GeIn8O16Si (P-1), pressure: 6 GPa; DFT-PBE; electron effective mass m* 0.21 m_0
AlAs6Ga5 (R3); DFT-r2SCAN; electron effective mass m* 0.08 m_0
InAlSb2 (P3m1), -1.5% biaxial strain in the (0001) plane, other dimensions held; WC (remark: doubtful); electron effective mass m* 0.15 m_0
calcite-type BInO3 (R-3c); DFT-PBEsol; electron effective mass m* 0.43 m_0
Br2IRbSr (P4/mmm); DFT-PBE; electron effective mass m* 0.38 m_0
O7Tl4V2 (P-3m1), +2% uniaxial strain parallel to [1-100]; DFT-PBE (remark: doubtful); electron effective mass m* 1.33 m_0
ScGaAl2N4 (Cm), at 5 GPa; DFT-PBEsol; electron effective mass m* 0.29 m_0
Pb3ZrTi2O9 (Cmmm); DFT-PBEsol; electron effective mass m* 0.68 m_0
CrNaSe2 (C2/m), pressure: 2 GPa; mBJ (remark: not the ground state; doubtful); electron effective mass m* 0.99 m_0
AgCsMgSe2 (P-4m2); DFT-PBEsol; electron effective mass m* 0.12 m_0
SrAl2ZrO6 (R32); DFT-PBEsol (remark: doubtful); electron effective mass m* 1.40 m_0
Cd2Mg3S4Te (R3m); DFT-PBE; electron effective mass m* 0.17 m_0